Relaxed structures from a DFT study of these cases:
- H2O adsorbed on a full inhibitor layer of CF3COOH (bound by CF3COOH → C2O2F3* + ½ H2; 6.1 per nm²) on bare Cu(111)
- the reaction C2F3O2* + H2O → CF3COOH + OH* at a full inhibitor layer of CF3COOH (bound by CF3COOH → C2O2F3* + ½ H2; 6.1 per nm²) on bare Cu(111)

They can include metastable forms and reference structures, such as a clean host or a free molecule. Learned potentials proposed many of the starting structures, and made any amorphous part.

A slab (C18Cu108F27H2O19), relaxed in r2SCAN+rVV10 with the first 54 atoms held:
174
Lattice="13.0813 0 0 -6.5407 11.3288 0 0 0 27.5" pbc="T T F"
Cu 2.907 0 6
Cu 7.267 0 6
Cu 11.628 0 6
Cu 0.727 1.259 6
Cu 5.087 1.259 6
Cu 9.448 1.259 6
Cu -1.454 2.518 6
Cu 2.907 2.518 6
Cu 7.267 2.518 6
Cu 0.727 3.776 6
Cu 5.087 3.776 6
Cu 9.448 3.776 6
Cu -1.454 5.035 6
Cu 2.907 5.035 6
Cu 7.267 5.035 6
Cu -3.634 6.294 6
Cu 0.727 6.294 6
Cu 5.087 6.294 6
Cu -1.454 7.553 6
Cu 2.907 7.553 6
Cu 7.267 7.553 6
Cu -3.634 8.811 6
Cu 0.727 8.811 6
Cu 5.087 8.811 6
Cu -5.814 10.07 6
Cu -1.453 10.07 6
Cu 2.907 10.07 6
Cu 1.454 0 8.055
Cu 5.814 0 8.055
Cu 10.174 0 8.055
Cu -0.727 1.259 8.055
Cu 3.634 1.259 8.055
Cu 7.994 1.259 8.055
Cu 1.454 2.518 8.055
Cu 5.814 2.518 8.055
Cu 10.174 2.518 8.055
Cu -0.727 3.776 8.055
Cu 3.634 3.776 8.055
Cu 7.994 3.776 8.055
Cu -2.907 5.035 8.055
Cu 1.454 5.035 8.055
Cu 5.814 5.035 8.055
Cu -0.727 6.294 8.055
Cu 3.634 6.294 8.055
Cu 7.994 6.294 8.055
Cu -2.907 7.553 8.055
Cu 1.454 7.553 8.055
Cu 5.814 7.553 8.055
Cu -5.087 8.811 8.055
Cu -0.727 8.811 8.055
Cu 3.634 8.811 8.055
Cu -2.907 10.07 8.055
Cu 1.454 10.07 8.055
Cu 5.814 10.07 8.055
Cu 2.16 1.246 10.141
Cu 6.527 1.235 10.12
Cu 10.87 1.268 10.086
Cu -0.002 2.502 10.116
Cu 4.346 2.484 10.098
Cu 8.684 2.484 10.122
Cu 2.175 3.759 10.136
Cu 6.54 3.766 10.094
Cu 10.883 3.767 10.06
Cu 0.009 5.017 10.119
Cu 4.345 5.039 10.113
Cu 8.701 5.045 10.11
Cu -2.181 6.261 10.095
Cu 6.524 6.271 10.149
Cu 0.024 7.533 10.097
Cu 4.343 7.534 10.131
Cu 8.714 7.519 10.075
Cu -2.166 8.81 10.075
Cu 6.537 8.771 10.087
Cu 4.343 10.034 10.082
Cu -4.381 10.057 10.075
Cu 0.006 10.055 10.128
Cu -2.224 11.312 10.103
Cu 2.173 11.311 10.136
Cu 6.527 11.319 10.069
Cu 2.176 6.272 10.168
Cu 2.172 8.799 10.177
Cu 11.591 0.024 12.015
Cu 5.078 3.742 12.049
Cu 9.398 3.779 12.05
Cu -1.47 7.551 12.046
Cu -3.622 8.787 12.029
Cu 5.041 1.206 12.114
Cu 11.569 2.527 12.094
Cu -1.481 5.01 12.106
Cu 7.337 7.525 12.134
Cu 5.115 8.788 12.098
Cu -1.506 10.033 12.124
Cu 7.232 10.044 12.06
Cu 0.641 1.232 12.164
Cu 9.436 1.308 12.189
Cu 2.911 2.441 12.159
Cu 7.199 2.494 12.174
Cu 0.738 3.732 12.158
Cu 2.921 4.985 12.188
Cu 7.273 5.005 12.178
Cu -3.581 6.284 12.167
Cu 0.686 6.263 12.174
Cu 5.109 6.267 12.189
Cu 2.904 7.537 12.198
Cu 0.69 8.792 12.198
Cu 2.94 10.07 12.179
Cu -3.737 11.25 12.178
Cu 0.763 11.305 12.156
O -1.701 3.823 13.817
O -1.555 11.304 13.788
O 5.845 9.412 13.939
O 0.478 0.916 14.128
O 3.119 2.453 14.124
O 6.799 2.692 14.136
O 3.079 4.701 14.128
O 7.462 4.836 14.142
O 0.35 6.368 14.119
O 5.109 6.545 14.146
O -3.405 6.583 14.144
O 7.764 7.749 14.088
O 0.345 8.615 14.149
O 3.415 10.421 14.086
O -4.308 10.839 14.069
O 9.582 1.305 14.19
O 0.505 3.644 14.151
O 3.094 7.551 14.155
O 0.645 11.293 14.175
H 6.418 8.786 14.436
H 5.117 9.735 14.5
C -0.66 3.724 14.552
C -0.528 11.287 14.55
C 1.334 0.166 14.65
C 9.751 0.183 14.694
C 3.114 3.577 14.675
C 7.208 3.74 14.69
C 4.12 7.082 14.694
C 8.727 7.189 14.679
C 0.302 7.484 14.684
C -0.883 11.237 16.048
C -0.943 3.675 16.066
C 9.823 0.026 16.231
C 3.264 3.602 16.21
C 7.544 3.677 16.198
C 4.245 7.306 16.221
C 8.743 7.358 16.216
C 0.077 7.453 16.214
C -5.315 11.276 16.179
F 11.429 2.576 16.339
F 8.879 3.68 16.307
F -1.591 10.128 16.283
F 4.901 0.962 16.358
F -1.657 4.739 16.425
F -1.247 7.45 16.434
F 4.919 8.471 16.398
F 7.096 10.122 16.385
F 4.58 3.631 16.489
F -3.704 8.505 16.497
F 2.666 10.241 16.615
F 4.587 11.234 16.555
F 2.707 4.688 16.735
F 7.502 7.439 16.693
F -4.123 11.168 16.745
F 0.551 0.923 16.771
F 2.736 2.529 16.783
F 7.072 2.58 16.773
F 0.177 3.644 16.774
F 7.068 4.74 16.842
F 4.936 6.346 16.813
F 0.593 6.357 16.757
F 9.372 6.363 16.819
F 3.067 7.429 16.811
F 0.599 8.518 16.81
F 0.191 11.236 16.82
F 9.313 1.052 16.884

A slab (C18Cu108F27H2O19), relaxed in r2SCAN+rVV10 with the first 54 atoms held:
174
Lattice="13.0813 0 0 -6.5407 11.3288 0 0 0 27.5" pbc="T T F"
Cu 2.907 0 6
Cu 7.267 0 6
Cu 11.628 0 6
Cu 0.727 1.259 6
Cu 5.087 1.259 6
Cu 9.448 1.259 6
Cu -1.454 2.518 6
Cu 2.907 2.518 6
Cu 7.267 2.518 6
Cu 0.727 3.776 6
Cu 5.087 3.776 6
Cu 9.448 3.776 6
Cu -1.454 5.035 6
Cu 2.907 5.035 6
Cu 7.267 5.035 6
Cu -3.634 6.294 6
Cu 0.727 6.294 6
Cu 5.087 6.294 6
Cu -1.454 7.553 6
Cu 2.907 7.553 6
Cu 7.267 7.553 6
Cu -3.634 8.811 6
Cu 0.727 8.811 6
Cu 5.087 8.811 6
Cu -5.814 10.07 6
Cu -1.453 10.07 6
Cu 2.907 10.07 6
Cu 1.454 0 8.055
Cu 5.814 0 8.055
Cu 10.174 0 8.055
Cu -0.727 1.259 8.055
Cu 3.634 1.259 8.055
Cu 7.994 1.259 8.055
Cu 1.454 2.518 8.055
Cu 5.814 2.518 8.055
Cu 10.174 2.518 8.055
Cu -0.727 3.776 8.055
Cu 3.634 3.776 8.055
Cu 7.994 3.776 8.055
Cu -2.907 5.035 8.055
Cu 1.454 5.035 8.055
Cu 5.814 5.035 8.055
Cu -0.727 6.294 8.055
Cu 3.634 6.294 8.055
Cu 7.994 6.294 8.055
Cu -2.907 7.553 8.055
Cu 1.454 7.553 8.055
Cu 5.814 7.553 8.055
Cu -5.087 8.811 8.055
Cu -0.727 8.811 8.055
Cu 3.634 8.811 8.055
Cu -2.907 10.07 8.055
Cu 1.454 10.07 8.055
Cu 5.814 10.07 8.055
Cu 8.713 0 10.109
Cu 2.158 1.245 10.146
Cu 6.524 1.237 10.119
Cu 10.88 1.26 10.106
Cu -0.001 2.497 10.122
Cu 4.345 2.479 10.1
Cu 8.683 2.495 10.113
Cu 2.179 3.756 10.134
Cu 6.538 3.767 10.091
Cu 10.887 3.763 10.06
Cu 0.012 5.015 10.119
Cu 4.346 5.039 10.109
Cu 8.704 5.048 10.105
Cu -2.177 6.26 10.093
Cu 6.525 6.271 10.141
Cu 0.017 7.526 10.096
Cu 4.343 7.536 10.121
Cu 8.722 7.522 10.074
Cu -2.168 8.814 10.077
Cu 2.158 8.774 10.127
Cu 6.543 8.768 10.094
Cu 4.362 10.047 10.084
Cu -4.399 10.062 10.091
Cu 0.004 10.054 10.125
Cu -2.226 11.31 10.105
Cu 6.505 11.318 10.121
Cu 2.177 6.268 10.169
Cu 5.077 3.749 12.048
Cu 9.404 3.786 12.043
Cu -1.464 7.554 12.049
Cu -3.617 8.79 12.032
Cu 11.516 0.037 12.127
Cu 5.049 1.203 12.12
Cu 11.575 2.542 12.097
Cu -1.464 5.01 12.108
Cu 7.364 7.493 12.126
Cu 5.096 8.782 12.094
Cu -1.495 10.036 12.131
Cu 2.901 10.038 12.06
Cu 7.221 10.025 12.105
Cu 0.793 11.3 12.149
Cu 0.648 1.228 12.177
Cu 9.399 1.335 12.175
Cu 2.923 2.451 12.164
Cu 7.183 2.498 12.172
Cu 0.754 3.733 12.151
Cu 2.928 5.004 12.184
Cu 7.276 4.998 12.167
Cu -3.557 6.274 12.162
Cu 0.696 6.266 12.179
Cu 5.114 6.273 12.177
Cu 2.907 7.559 12.196
Cu 0.695 8.791 12.188
Cu -3.729 11.251 12.175
O -1.655 3.827 13.833
O 6.121 9.383 13.841
O -1.462 11.314 13.784
O 0.605 0.948 14.142
O 3.192 2.519 14.119
O 6.776 2.698 14.143
O 0.555 3.658 14.143
O 3.101 4.767 14.127
O 7.508 4.817 14.121
O 0.423 6.371 14.135
O 5.139 6.6 14.124
O 7.865 7.657 14.084
O 0.309 8.613 14.135
O -4.145 10.915 14.102
O 4.436 11.148 14.072
O 9.513 1.494 14.2
O -3.296 6.516 14.154
O 3.173 7.701 14.157
O 0.742 11.28 14.164
H 6.649 8.749 14.38
H 5.565 9.995 14.377
C -0.43 11.288 14.543
C -0.605 3.736 14.554
C 1.478 0.222 14.671
C 10.168 0.569 14.696
C 3.171 3.644 14.671
C 7.231 3.732 14.682
C 8.837 7.123 14.684
C 4.188 7.189 14.685
C 0.335 7.49 14.688
C -0.793 11.25 16.039
C -0.868 3.694 16.071
C 9.974 0.152 16.173
C 3.349 3.661 16.203
C 7.597 3.688 16.184
C -4.226 7.35 16.214
C 4.353 7.412 16.206
C 0.169 7.478 16.226
F 2.774 10.312 16.175
C -5.203 11.318 16.194
F 4.992 0.979 16.337
F 8.934 3.692 16.271
F -1.507 10.145 16.277
F 11.503 2.591 16.355
F -1.579 4.755 16.439
F -3.592 8.509 16.444
F 5.057 8.558 16.364
F 7.187 10.165 16.359
F 4.67 3.686 16.458
F -1.142 7.469 16.505
F 2.803 4.743 16.746
F 7.615 7.455 16.69
F 0.652 0.96 16.783
F 2.831 2.583 16.777
F 7.132 2.607 16.789
F 0.258 3.661 16.767
F 7.138 4.767 16.817
F 0.716 6.393 16.762
F 5.033 6.432 16.781
F 3.191 7.558 16.824
F 0.711 8.555 16.782
F -4.032 11.186 16.793
F 0.274 11.249 16.821
F 4.617 11.282 16.76
F 9.291 1.038 16.872
F -3.598 6.381 16.858

A slab (C18Cu108F27O18), relaxed in r2SCAN+rVV10 with the first 54 atoms held:
171
Lattice="13.0813 0 0 -6.5407 11.3288 0 0 0 27.5" pbc="T T F"
Cu 2.907 0 6
Cu 7.267 0 6
Cu 11.628 0 6
Cu 0.727 1.259 6
Cu 5.087 1.259 6
Cu 9.448 1.259 6
Cu -1.454 2.518 6
Cu 2.907 2.518 6
Cu 7.267 2.518 6
Cu 0.727 3.776 6
Cu 5.087 3.776 6
Cu 9.448 3.776 6
Cu -1.454 5.035 6
Cu 2.907 5.035 6
Cu 7.267 5.035 6
Cu -3.634 6.294 6
Cu 0.727 6.294 6
Cu 5.087 6.294 6
Cu -1.454 7.553 6
Cu 2.907 7.553 6
Cu 7.267 7.553 6
Cu -3.634 8.811 6
Cu 0.727 8.811 6
Cu 5.087 8.811 6
Cu -5.814 10.07 6
Cu -1.453 10.07 6
Cu 2.907 10.07 6
Cu 1.454 0 8.055
Cu 5.814 0 8.055
Cu 10.174 0 8.055
Cu -0.727 1.259 8.055
Cu 3.634 1.259 8.055
Cu 7.994 1.259 8.055
Cu 1.454 2.518 8.055
Cu 5.814 2.518 8.055
Cu 10.174 2.518 8.055
Cu -0.727 3.776 8.055
Cu 3.634 3.776 8.055
Cu 7.994 3.776 8.055
Cu -2.907 5.035 8.055
Cu 1.454 5.035 8.055
Cu 5.814 5.035 8.055
Cu -0.727 6.294 8.055
Cu 3.634 6.294 8.055
Cu 7.994 6.294 8.055
Cu -2.907 7.553 8.055
Cu 1.454 7.553 8.055
Cu 5.814 7.553 8.055
Cu -5.087 8.811 8.055
Cu -0.727 8.811 8.055
Cu 3.634 8.811 8.055
Cu -2.907 10.07 8.055
Cu 1.454 10.07 8.055
Cu 5.814 10.07 8.055
Cu 2.159 1.245 10.142
Cu 6.53 1.24 10.122
Cu 10.891 1.25 10.111
Cu 0 2.5 10.12
Cu 4.349 2.483 10.102
Cu 8.69 2.49 10.109
Cu 2.177 3.758 10.136
Cu 6.544 3.77 10.098
Cu 10.886 3.76 10.063
Cu 0.005 5.014 10.122
Cu 4.347 5.036 10.11
Cu 8.7 5.05 10.108
Cu -2.184 6.258 10.097
Cu 0.016 7.53 10.098
Cu 4.324 7.519 10.091
Cu 8.708 7.524 10.088
Cu -2.171 8.811 10.083
Cu 6.541 8.769 10.076
Cu 4.344 10.047 10.071
Cu -4.371 10.061 10.066
Cu 0.003 10.055 10.125
Cu -2.219 11.316 10.108
Cu 2.176 11.315 10.123
Cu 6.507 11.322 10.093
Cu 2.169 6.266 10.171
Cu 6.53 6.278 10.155
Cu 2.165 8.794 10.163
Cu 9.396 3.794 12.043
Cu -3.63 8.797 12.045
Cu 5.104 8.772 12.028
Cu 7.225 10.027 12.039
Cu 5.058 1.213 12.125
Cu 9.435 1.328 12.146
Cu 11.575 2.523 12.101
Cu 5.082 3.753 12.05
Cu -1.488 5.011 12.116
Cu -1.474 7.549 12.052
Cu -1.499 10.037 12.13
Cu 0.795 11.303 12.148
Cu 5.055 11.276 12.132
Cu 0.638 1.214 12.166
Cu 2.919 2.445 12.161
Cu 7.206 2.509 12.172
Cu 0.746 3.723 12.156
Cu 2.924 4.994 12.191
Cu 7.267 5.03 12.188
Cu -3.603 6.299 12.161
Cu 0.684 6.256 12.176
Cu 5.096 6.286 12.165
Cu 2.896 7.546 12.194
Cu 7.296 7.578 12.187
Cu 0.685 8.789 12.194
Cu 2.93 10.035 12.151
Cu -3.732 11.254 12.17
O -1.666 3.827 13.825
O -1.459 11.312 13.782
O 4.039 10.646 13.885
O 0.484 0.845 14.114
O 9.679 1.355 14.134
O 3.158 2.493 14.115
O 6.871 2.69 14.134
O 0.539 3.62 14.147
O 3.135 4.743 14.131
O 0.394 6.354 14.124
O -3.417 6.666 14.101
O 5.14 6.703 14.076
O 7.755 7.861 14.095
O 0.294 8.597 14.138
O -4.206 10.895 14.075
O 7.448 4.859 14.151
O 3.109 7.668 14.152
O 0.744 11.274 14.165
C -0.429 11.277 14.543
C 1.387 0.155 14.647
C 10.075 0.268 14.575
C -0.622 3.713 14.555
C 3.167 3.615 14.672
C 7.244 3.749 14.693
C 4.162 7.221 14.663
C 8.717 7.279 14.651
C 0.311 7.47 14.684
C -0.798 11.222 16.039
C -0.897 3.66 16.071
C 3.418 11.302 16.087
C 3.331 3.622 16.207
C 7.604 3.675 16.197
C 0.132 7.444 16.221
C 4.336 7.388 16.189
C 8.774 7.395 16.194
C -5.267 11.264 16.174
F 4.991 0.952 16.343
F 11.475 2.559 16.342
F 8.942 3.664 16.278
F -1.52 10.119 16.258
F 2.764 10.151 16.253
F -1.607 4.723 16.437
F 5.031 8.514 16.4
F 7.148 10.117 16.369
F 4.651 3.643 16.471
F -1.182 7.436 16.484
F -3.65 8.523 16.499
F 4.638 11.18 16.614
F 9.312 0.934 16.725
F -3.66 6.37 16.734
F 0.671 6.351 16.749
F 5.016 6.371 16.707
F 7.557 7.457 16.718
F -4.074 11.167 16.744
F 0.598 0.919 16.758
F 2.808 2.54 16.767
F 7.136 2.575 16.77
F 0.227 3.626 16.771
F 2.781 4.7 16.751
F 3.169 7.486 16.814
F 0.672 8.512 16.794
F 0.266 11.207 16.823
F 7.148 4.734 16.857

A slab (C16Cu108F24HO17), relaxed in r2SCAN+rVV10 with the first 54 atoms held:
166
Lattice="13.0813 0 0 -6.5407 11.3288 0 0 0 27.5" pbc="T T F"
Cu 2.907 0 6
Cu 7.267 0 6
Cu 11.628 0 6
Cu 0.727 1.259 6
Cu 5.087 1.259 6
Cu 9.448 1.259 6
Cu -1.454 2.518 6
Cu 2.907 2.518 6
Cu 7.267 2.518 6
Cu 0.727 3.776 6
Cu 5.087 3.776 6
Cu 9.448 3.776 6
Cu -1.454 5.035 6
Cu 2.907 5.035 6
Cu 7.267 5.035 6
Cu -3.634 6.294 6
Cu 0.727 6.294 6
Cu 5.087 6.294 6
Cu -1.454 7.553 6
Cu 2.907 7.553 6
Cu 7.267 7.553 6
Cu -3.634 8.811 6
Cu 0.727 8.811 6
Cu 5.087 8.811 6
Cu -5.814 10.07 6
Cu -1.453 10.07 6
Cu 2.907 10.07 6
Cu 1.454 0 8.055
Cu 5.814 0 8.055
Cu 10.174 0 8.055
Cu -0.727 1.259 8.055
Cu 3.634 1.259 8.055
Cu 7.994 1.259 8.055
Cu 1.454 2.518 8.055
Cu 5.814 2.518 8.055
Cu 10.174 2.518 8.055
Cu -0.727 3.776 8.055
Cu 3.634 3.776 8.055
Cu 7.994 3.776 8.055
Cu -2.907 5.035 8.055
Cu 1.454 5.035 8.055
Cu 5.814 5.035 8.055
Cu -0.727 6.294 8.055
Cu 3.634 6.294 8.055
Cu 7.994 6.294 8.055
Cu -2.907 7.553 8.055
Cu 1.454 7.553 8.055
Cu 5.814 7.553 8.055
Cu -5.087 8.811 8.055
Cu -0.727 8.811 8.055
Cu 3.634 8.811 8.055
Cu -2.907 10.07 8.055
Cu 1.454 10.07 8.055
Cu 5.814 10.07 8.055
Cu 6.53 1.246 10.126
Cu 10.911 1.239 10.119
Cu 2.164 1.251 10.142
Cu -0.003 2.504 10.123
Cu 4.348 2.478 10.103
Cu 8.68 2.503 10.088
Cu 2.174 3.756 10.136
Cu 6.542 3.771 10.101
Cu 10.887 3.759 10.063
Cu -0.001 5.015 10.122
Cu 4.344 5.033 10.104
Cu 8.702 5.046 10.116
Cu -2.187 6.26 10.099
Cu 0.01 7.528 10.097
Cu 4.336 7.532 10.11
Cu 8.707 7.525 10.085
Cu -2.17 8.815 10.083
Cu 2.155 8.773 10.121
Cu 6.537 8.777 10.098
Cu -4.392 10.063 10.094
Cu -0.002 10.057 10.124
Cu 4.361 10.051 10.076
Cu -2.215 11.315 10.108
Cu 2.16 11.309 10.071
Cu 6.527 11.316 10.111
Cu 2.165 6.261 10.16
Cu 6.527 6.278 10.152
Cu 5.092 3.745 12.045
Cu 9.395 3.75 12.05
Cu -3.613 8.795 12.039
Cu 5.076 1.216 12.136
Cu 9.428 1.266 12.073
Cu 11.549 2.512 12.127
Cu -1.497 4.998 12.115
Cu -1.48 7.547 12.053
Cu 5.041 8.739 12.078
Cu -1.486 10.046 12.146
Cu 7.278 10.026 12.124
Cu 2.894 10.061 12.054
Cu 0.814 11.312 12.137
Cu 11.533 0.044 12.197
Cu 0.668 1.255 12.158
Cu 2.936 2.467 12.171
Cu 7.24 2.499 12.2
Cu 0.734 3.746 12.155
Cu 2.916 5.007 12.177
Cu 7.266 5.013 12.19
Cu -3.6 6.279 12.161
Cu 0.669 6.267 12.176
Cu 5.089 6.263 12.165
Cu 7.313 7.54 12.166
Cu 2.866 7.554 12.172
Cu 0.681 8.797 12.179
Cu -3.697 11.273 12.16
O 5.744 9.982 13.406
O -1.373 11.325 13.811
O -1.683 3.796 13.851
O 0.658 1.036 14.12
O 3.225 2.573 14.125
O 0.534 3.7 14.144
O 3.082 4.819 14.124
O 0.389 6.401 14.128
O -3.427 6.655 14.101
O 5.11 6.688 14.086
O 3.124 7.752 14.123
O 7.747 7.853 14.084
O 0.28 8.643 14.127
O -4.108 10.982 14.082
O 0.843 11.314 14.146
O 6.994 2.687 14.178
O 7.401 4.894 14.16
H 5.804 9.848 14.363
C -0.324 11.314 14.546
C 1.517 0.297 14.647
C -0.625 3.732 14.566
C 4.164 7.283 14.644
C 8.719 7.291 14.644
C 3.19 3.701 14.671
C 7.283 3.781 14.717
C 0.313 7.52 14.681
C -0.874 3.674 16.086
C 4.363 7.58 16.145
C -0.646 11.299 16.053
C 1.351 0.045 16.16
C 3.409 3.731 16.198
C 7.671 3.75 16.214
C -4.259 7.481 16.175
C 0.179 7.506 16.222
F 5.017 8.766 16.222
F 9.014 3.737 16.257
F -5.904 10.23 16.279
F -1.374 10.215 16.334
F 5.161 1.045 16.356
F 11.507 2.569 16.37
F 4.74 3.779 16.411
F -3.579 8.615 16.4
F -1.579 4.738 16.465
F -1.124 7.497 16.532
F 0.74 6.418 16.741
F 5.097 6.656 16.743
F 7.622 7.591 16.734
F 0.664 1.01 16.758
F 2.928 2.647 16.793
F 7.228 2.667 16.836
F 0.264 3.65 16.766
F 2.867 4.808 16.752
F -3.61 6.477 16.75
F 3.215 7.709 16.792
F 0.738 8.58 16.767
F -4.031 11.219 16.779
F 0.45 11.294 16.796
F 7.235 4.829 16.856

A slab (C16Cu108F24HO17), relaxed in r2SCAN+rVV10 with the first 54 atoms held:
166
Lattice="13.0813 0 0 -6.5407 11.3288 0 0 0 27.5" pbc="T T F"
Cu 2.907 0 6
Cu 7.267 0 6
Cu 11.628 0 6
Cu 0.727 1.259 6
Cu 5.087 1.259 6
Cu 9.448 1.259 6
Cu -1.454 2.518 6
Cu 2.907 2.518 6
Cu 7.267 2.518 6
Cu 0.727 3.776 6
Cu 5.087 3.776 6
Cu 9.448 3.776 6
Cu -1.454 5.035 6
Cu 2.907 5.035 6
Cu 7.267 5.035 6
Cu -3.634 6.294 6
Cu 0.727 6.294 6
Cu 5.087 6.294 6
Cu -1.454 7.552 6
Cu 2.907 7.552 6
Cu 7.267 7.552 6
Cu -3.634 8.811 6
Cu 0.727 8.811 6
Cu 5.087 8.811 6
Cu -5.814 10.07 6
Cu -1.454 10.07 6
Cu 2.907 10.07 6
Cu 1.454 0 8.056
Cu 5.814 0 8.056
Cu 10.174 0 8.056
Cu -0.727 1.259 8.056
Cu 3.634 1.259 8.056
Cu 7.994 1.259 8.056
Cu 1.454 2.518 8.056
Cu 5.814 2.518 8.056
Cu 10.174 2.518 8.056
Cu -0.727 3.776 8.056
Cu 3.634 3.776 8.056
Cu 7.994 3.776 8.056
Cu -2.907 5.035 8.056
Cu 1.454 5.035 8.056
Cu 5.814 5.035 8.056
Cu -0.727 6.294 8.056
Cu 3.634 6.294 8.056
Cu 7.994 6.294 8.056
Cu -2.907 7.552 8.056
Cu 1.454 7.552 8.056
Cu 5.814 7.552 8.056
Cu -5.087 8.811 8.056
Cu -0.727 8.811 8.056
Cu 3.634 8.811 8.056
Cu -2.907 10.07 8.056
Cu 1.454 10.07 8.056
Cu 5.814 10.07 8.056
Cu 2.17 1.25 10.142
Cu 6.529 1.248 10.123
Cu 10.893 1.249 10.111
Cu 0.001 2.499 10.121
Cu 4.35 2.486 10.105
Cu 8.693 2.483 10.119
Cu 2.178 3.757 10.138
Cu 6.546 3.772 10.101
Cu 10.887 3.761 10.061
Cu 0.003 5.013 10.125
Cu 4.345 5.041 10.11
Cu 8.696 5.053 10.109
Cu -2.19 6.258 10.1
Cu 0.01 7.525 10.095
Cu 4.328 7.523 10.093
Cu 8.707 7.526 10.091
Cu -2.17 8.811 10.086
Cu 6.541 8.771 10.075
Cu -4.365 10.063 10.065
Cu -0.001 10.053 10.117
Cu 4.343 10.06 10.08
Cu -2.214 11.318 10.112
Cu 2.171 11.309 10.098
Cu 6.512 11.325 10.097
Cu 2.166 6.266 10.165
Cu 6.528 6.281 10.162
Cu 2.162 8.792 10.153
Cu 5.087 3.758 12.047
Cu 9.395 3.781 12.041
Cu -3.628 8.799 12.045
Cu 5.103 8.797 12.028
Cu 7.243 10.028 12.036
Cu 5.065 1.222 12.135
Cu 11.574 2.525 12.097
Cu -1.497 5.004 12.118
Cu -1.485 7.543 12.055
Cu -1.498 10.04 12.14
Cu 2.89 9.995 12.145
Cu 0.772 11.305 12.113
Cu 0.679 1.228 12.159
Cu 9.406 1.328 12.156
Cu 2.931 2.461 12.174
Cu 7.218 2.516 12.193
Cu 0.742 3.73 12.159
Cu 2.921 5.006 12.181
Cu 7.26 5.034 12.195
Cu -3.61 6.289 12.168
Cu 0.675 6.256 12.18
Cu 5.093 6.297 12.177
Cu 2.894 7.544 12.179
Cu 7.293 7.583 12.192
Cu 0.668 8.78 12.178
Cu -3.712 11.26 12.173
Cu 5.134 11.291 12.163
O 10.146 0.003 13.42
O -1.681 3.662 13.848
O -1.406 11.324 13.811
O 0.524 0.872 14.11
O 3.187 2.551 14.135
O 3.098 4.801 14.124
O 0.411 6.373 14.134
O -3.432 6.66 14.111
O 5.123 6.704 14.102
O 3.146 7.781 14.131
O 7.752 7.876 14.105
O 0.292 8.616 14.127
O -4.151 10.944 14.092
O 0.81 11.3 14.122
O 7.038 2.679 14.176
O 0.537 3.637 14.152
O 7.386 4.898 14.165
H 3.467 11.303 14.375
C -0.353 11.307 14.537
C -0.624 3.649 14.568
C 1.437 0.202 14.652
C 3.18 3.682 14.676
C 7.295 3.781 14.718
C 4.179 7.302 14.66
C 8.72 7.302 14.658
C 0.326 7.494 14.684
C -0.654 11.293 16.047
C -0.879 3.65 16.089
C 1.319 0.011 16.181
C 3.406 3.719 16.201
C 7.676 3.749 16.216
C -4.26 7.477 16.192
C 0.177 7.489 16.223
C 4.357 7.577 16.169
F 9.02 3.737 16.265
F 4.974 8.769 16.286
F -1.379 10.211 16.341
F 5.165 1.042 16.363
F 11.486 2.566 16.416
F 4.739 3.771 16.406
F -1.575 4.737 16.418
F -3.585 8.613 16.429
F 7.18 10.203 16.399
F -1.13 7.491 16.518
F 0.641 1.006 16.745
F 2.931 2.64 16.806
F 7.235 2.662 16.834
F 0.254 3.642 16.776
F 2.865 4.8 16.751
F 0.725 6.404 16.758
F -3.604 6.471 16.757
F 5.1 6.65 16.756
F 7.622 7.573 16.752
F 3.19 7.656 16.799
F 0.734 8.566 16.767
F -4.032 11.249 16.759
F 0.457 11.284 16.772
F 7.236 4.823 16.86
